DFT results

| Compound | System | Method | Remark | ¹⁷O quadrupole coupling constant (C_Q) [MHz] |
|---|---|---|---|---|
| a-InGaZnO4 at a low density of 4.75 g/cm³ | O atom (bonded to 2 In and 1 Ga; 3.19 Å from the defect) at interstitial H (charge +1; as a hydroxyl; nearest metals Ga at 2.5 Å, In at 2.8 Å, In at 2.9 Å, In at 3.0 Å and In at 3.0 Å) | HSE06 on r2SCAN geometries | such values missed their lab check; a learned potential made the glass; includes a lasting rearrangement of the glass | 5.00 |